Y₂O₂(O₂) (C2/m, no. 12)
functional: HSE06
electronic contribution to the dielectric constant: 3.54
min ω_opt(Γ): -105 cm-1
maximum phonon frequency ω_max at Γ (with NAC): 982 cm-1

PbF₂ (P-62m, no. 189)
functional: r2SCAN
electronic contribution to the dielectric constant: 3.61
min ω_opt(Γ): -63 cm-1
maximum phonon frequency ω_max at Γ (with NAC): 366 cm-1
observed: PbF2 (fluorite, Fm-3m): electronic permittivity = 2.9 (approximate value)

ordered CuTe₀.₅S₁.₅ (Cc, no. 9)
functional: r2SCAN
electronic contribution to the dielectric constant: 12.02

CsCaTaO₄ (P4/nmm, no. 129)
functional: r2SCAN
electronic contribution to the dielectric constant: 3.89
min ω_opt(Γ): -77 cm-1
maximum phonon frequency ω_max at Γ (with NAC): 780 cm-1